crystal & case & method & remark & energy of the +2/+1 transition level relative to the valence-band edge of In$_{0.5}$Ga$_{0.5}$As [eV] & energy of the 0/-1 transition level relative to the valence-band edge of In$_{0.5}$Ga$_{0.5}$As [eV] & energy of the 0/-2 transition level relative to the valence-band edge of In$_{0.5}$Ga$_{0.5}$As [eV] \\
\hline
As_Ga near the Al$_{2}$O$_{3}$/In$_{0.5}$Ga$_{0.5}$As(001) interface with As termination of the In$_{0.5}$Ga$_{0.5}$As & 2.3 Å deep in In$_{0.5}$Ga$_{0.5}$As, interface 1, top As-terminated In$_{0.5}$Ga$_{0.5}$As(001)/Al$_{2}$O$_{3}$ interface & TASK & one site in one model; one charge is only metastable; the same calculation in HSE06 missed its lab check & -0.08 & 1.24 & 0.98 \\